Calculated properties

When calcium- and silicon-codoped wurtzite GaN, with 25% and 25% of cation sites occupied, respectively (relaxed lattice parameters and positions (zero stress), one Ga₂₄Ca₁₂Si₁₂N₄₈ SQS, no configurational averaging) is calculated with LDA (remark: not checked against measurements), the v_L along c at constant D is 7.65 km/s. When the reaction HfCp(NMe2)3 → Hf(C5H5)(NMe2)2* + NMe2* (HfCp(NMe2)3 = (cyclopentadienyl)tris(dimethylamido)hafnium) at a full inhibitor layer of thiophene (bound by thiophene → C4H4S*; 2.7 per nm²) on clean tungsten (110) surface (lateral cell area 1.48 nm², under 10 Pa of gas) is calculated with transition-state theory on r2SCAN+rVV10 (remark: not checked against measurements; other bonds change too; the product can fall back, so it assumes a further step that takes 1 s; with estimated vibrations), the log₁₀ of the net reaction rate per surface site (s⁻¹) at 150 °C, side reactions ignored is -8.5, the log₁₀ of the net reaction rate per surface site (s⁻¹) at 250 °C, side reactions ignored is -10.0 and the log₁₀ of the net reaction rate per surface site (s⁻¹) at 350 °C, side reactions ignored is -11.6. We ran HISS on oxygen interstitial (O_i) in a-In-Ga-Zn-O with In:Ga:Zn = 2:1:3 (at a site where it rests at charge 0 as a peroxide ion, with O bonded to Zn at 1.90 Å, Zn at 2.05 Å, and O bonded to Zn at 2.08 Å, Zn at 2.12 Å, In at 2.14 Å) (remark: a learned potential made the glass; not checked against measurements, and a related check on crystals missed; a single hole may be bound too weakly; one site in one model) and found that its effective U of the defect is -0.05 eV. We ran PBE0-D3(BJ)//ωB97X-D3(BJ) on the gas-phase dissociative electron attachment e⁻ + TiCpF3 → TiCpF2 + F⁻ (remark: not checked against measurements) and found that its minimum energy thermochemically required for the reaction at 0 K is 1.96 eV. When In-for-Ga substitution at the (21-30) 180° domain wall of wurtzite-structure GaN (IDB*, kink density 1 per 2.5 cells, wall displacement via kink migration, charge 0, wall coverage one defect per 87 Å²) is calculated with r2SCAN on r2SCAN+rVV10 geometries (remark: not checked against measurements), the domain-wall step barrier through the defect, easier direction is 1.075 eV, the barrier to the wall stepping through the defect in the less favorable direction is 1.081 eV, the overall energy barrier for the domain wall to pass the defect, easier direction is 1.286 eV, the overall energy barrier for the domain wall to pass the defect, harder direction is 1.295 eV and the activation energy for motion of an equal area of pristine domain wall is 1.135 eV. We ran transition-state theory on r2SCAN+rVV10 on the reaction Si-O + HF → Si-F + H-O of one molecule with one Si-O bond in a-SiO₂ with a low mass density (local geometry of one site selected for a low transition state: Si–O 1.61 Å, Si–O–Si 125°, 4 O nearest neighbours at the attacked Si, 2 Si at the leaving O) (remark: not checked against measurements; the glass is a bond-switching model; the highest of 2 saddles; no tunnelling or back reaction) and found that its decadic logarithm of the kinetic prefactor in s⁻¹ with the zero-point vibrational term at 25 °C is 13.1, its log₁₀ of the elementary-step rate constant in s⁻¹ once the molecule has reached the bond, at 400 °C is 7.3, its log10 of the rate in s⁻¹, normalized per bond, at the equilibrium gas loading for 1 bar and 400 °C is 2.8, its decadic logarithm of the kinetic prefactor in s⁻¹ with the zero-point vibrational term at 400 °C is 12.2, its log₁₀ of the elementary-step rate constant in s⁻¹ once the molecule has reached the bond, at 900 °C is 9.1 and its log10 of the rate in s⁻¹, normalized per bond, at the equilibrium gas loading for 1 bar and 900 °C is 4.0. We ran harmonic transition-state theory on optB88-vdW//rev-vdW-DF2 on the reaction cyclo[C(CH2CH3)CH2CH2CH2CH]* → cyclo[C(CH2CH3)CH2CH2CHCH]* + H* on Mo(110) (remark: the same calculation in rev-vdW-DF2 missed its lab check on barriers) and found that its log10 of the forward rate constant in s⁻¹ at 200 °C is 9.8, its log10 of the forward rate constant in s⁻¹ at 300 °C is 10.4, its log10 of the forward rate constant in s⁻¹ at 400 °C is 10.8, its 300 °C reverse rate constant per site at unit coverages, log10(k/s⁻¹) is 5.0 and its log10 of the reactive sticking probability at 300 °C is 0.0. We ran RPBE//rev-vdW-DF2 on the reaction AlH2(CH2CHCH2)* → AlH2* + CH2CHCH2* on Al/Ni-terminated NiAl(110) and found that its activation barrier relative to the adsorbed reactant is 0.96 eV and its TS energy vs. gas-phase reactant is -0.34 eV.